| formula | symmetry | theory | volume at 300 K with vibrations by a learned potential [Å³ per atom] |
|---|---|---|---|
| Ho2GaGe2 | P4/mbm | a learned potential, at 300 K with vibrations, on a structure that the potential relaxed and DFT didn't | 21.19 |
| cubic In1 Li1 Ni4 | F-43m | a learned potential, at 300 K with vibrations, on a structure that the potential relaxed and DFT didn't | 12.97 |